Computed values

| Crystal | Space group | Case | Method | Electronic density of states near the Fermi level (within about 0.4 eV) [states/eV per atom] | Total spin moment m<sub>s</sub> of the cell [μB] | Maximum spin magnetic moment on a single atom [μB] |
|---|---|---|---|---|---|---|
| ZrTi2VS8 | P-1 | neutral Ti vacancy (site 1 of 2), 36-atom cell | r2SCAN+D3(BJ)-ATM | 0.341 | 0.000 | 0.000 |